crystal, space group, case, functional, remark, result
Si5C7, Pm, "neutral Si vacancy (site 4 of 5), 24-atom cell", HSE06, -, computed widest gap near the Fermi level 1.779 eV; computed gap between filled and empty levels 1.779 eV
Ti3Zn2Ga (110), "P4/mmm, No. 123", t_film = 4.0 Å, LDA, doubtful: it includes the strain energy of another functional's geometry, surface energy 2.13 J/m²
In3Ga3As2Sb4, "Pmm2, No. 25", "Cd substituting for Ga (Cd_Ga) (site 1 of 3), 1/6 substitution", mBEEF, doubtful: it includes the strain energy of another functional's geometry, substitution energy 0.59 eV
AlB2, P6/mmm, "(10-11) surface, 6.1 Å film", r²SCAN+D3(BJ)-ATM, -, surface energy 1.97 J/m²
Ta3B2, "P4/mbm, No. 127", "W substituting for Ta (W_Ta) (12-fold site), 1/18 substitution", rMS-RPBEl, -, density of states within about 0.4 eV of the Fermi level 0.251 states/eV per atom
Au6Cu5In, -, "slab model of the (001) surface, ~13 Å thick ({110} of the parent cubic lattice), outermost Au replaced by Ni", PBEsol, -, mean distance to the nearest neighbour 2.545 Å; height between the outermost atoms 10.66 Å; distance from a replaced site to the nearest atom of the rest of the film 2.440 Å
SrCuS2, Cmcm, "(001) surface, 9.0 Å film", r²SCAN+SOC, -, computed band gap 0.94 eV
2H-TaS2, "P6_3/mmc, No. 194", "Sn substituting for S (Sn_S), 25% Sn-doped", rVV10, -, density of states within about 0.4 eV of the Fermi level 0.626 states/eV per atom
CuTeSeCl, "P2_1/c, No. 14", "2D sheet, N = 2 layers", r²SCAN+D3(BJ), -, ionization potential 5.41 eV
stannite-type Cu2HgSiTe4, -, "Pb substituting for Si (Pb_Si), 1/4 substitution", r²SCAN+rVV10, -, substitution energy 0.27 eV
Rh3NiZn4, "P4/mmm, No. 123", "Au substituting for Rh (Au_Rh) (8-fold site), 1/12 substitution", PBEsol, -, substitution energy -0.17 eV
ZrTeS4, "C2/m, No. 12", "2D sheet, N = 3 layers", LDA, -, ionization potential 6.11 eV
Ba2Nb5O9, "P4/mmm, No. 123", "K substituting for Ba (K_Ba), 1/4 substitution", r2SCAN, -, lattice constant a 4.161 Å; lattice constant c 12.26 Å; mean distance from the doped site to its 12 nearest neighbours 2.926 Å; change in volume per atom -0.745 %
ordered GaSe0.25S0.75, "C2/m, No. 12", "2D sheet, 1 layer thick", rVV10, -, ionization potential 6.19 eV
Ga4GeSb2Te, I-42m, -, TASK, -, computed widest gap near the Fermi level 0.902 eV; computed gap between filled and empty levels 0.902 eV
LaRh2B2N, I4/mmm, "neutral Rh vacancy, 30-atom cell", r²SCAN+SOC, -, density of states within about 0.4 eV of the Fermi level 0.238 states/eV per atom
LaRhPdSi2, I-4m2, "(100) surface, 4.1 Å film", HSE06, -, computed band gap 0.00 eV
TaFeSi, "Pnma, No. 62", -, PBEsol+DMFT, -, largest lasting moment of a d shell in the paramagnet 0.247 μB; largest instantaneous moment of a d shell 1.700 μB; mass enhancement of the quasiparticles 1.262
Y4PtAl3, Pmm2, "neutral Al vacancy (site 1 of 3), 32-atom cell", r2SCAN, -, density of states within about 0.4 eV of the Fermi level 0.765 states/eV per atom
Ti2VSi2, P4/mbm, -, LDA, -, density of states within about 0.2 eV of the Fermi level 0.563 states/eV per atom
K2HgSeTe, "P2_1/m, No. 11", -, r²SCAN-L, -, computed smallest direct gap 0.961 eV
Pd2Ni (010), "Immm, No. 71", t_film = 9.2 Å, SOGGA, -, work function 4.98 eV
stannite Cu2HgGeS4, "I-42m, No. 121", "Mn substituting for Cu (Mn_Cu), 1/8 substitution", r2SCAN, "doubtful: the moment doesn't fit the electron count, so bands are partly filled on this k-mesh", net spin moment of the cell 4.531 μB; largest spin moment on one atom 4.274 μB
RhPt2Zn, "I4/mmm, No. 139", -, PBEsol, -, net magnetic moment 0.06 μB per atom